Calculated properties

According to r²SCAN, TaWTiC3 [R3] has a ρ of 11.41 g/cm³, a mean nearest-neighbour (NN) spacing of 2.189 Å, an a of 5.181 Å, a lattice constant c of 8.424 Å and a mean Ti-site bond distance (CN = 6) of 2.239 Å.
At the r²SCAN level, Ag4Si (silver silicide) [Im-3m, cubic] shows a ρ of 7.647 g/cm³, a mean nearest-neighbour (NN) spacing of 2.530 Å, an a of 5.844 Å and a mean Ag-site bond distance (CN = 2) of 2.530 Å.